First-principles data

At the HSE06 level, a Pt dopant on a Ni site (Pt_Ni) in Y2NiZn (space group Fm-3m, #225) (1/8 substitution) shows a near-Fermi-level density of states (DOS, window half-width ≈ 0.4 eV) of 0.535 states/eV per atom.

At the r²SCAN+D3(BJ) level, a sheet of TiSn4S8Se2 (space group C2/m, #12) (thickness of 2 layers) shows an EA of 5.84 eV.

According to PBEsol, a neutral Ge-on-Cd antisite defect (Ge_Cd) in Ag2CdGeTe4 (space group I-4, #82) (vs. pure elements, 32 atoms/cell) has a formation energy of 1.37 eV.

At the r²SCANh level, a Br dopant on a Se site (Br_Se) in Cs4KCuO2Se (space group P4/mmm, #123) (1/4 substitution) shows a calculated largest energy gap near the Fermi level of 1.154 eV and a highest spin magnetic moment among all atomic sites of 0.037 μ_B.

According to r2SCAN, Au6AgIn2Sb (space group Cm) has a unit-cell parameter a of 13.82 Å, a b of 4.689 Å and a cell parameter along the c axis of 7.807 Å.

At the PBEsol level, a neutral vacancy on the Ag sublattice (V_Ag) in Ca3Ag2Zn (space group Cmmm, #65) (vs. pure elements, 24 atoms/cell) shows a formation energy of 0.74 eV.

According to HISS, K2CuNbSe4(100) surface (space group Fddd, #70) (7.1 Å thick layer) has a calculated direct band gap of 0.323 eV.

At the PBEsol level, Pb2TeO5 (space group C2/m, #12) shows a formation energy per atom of -1.03 eV atom⁻¹.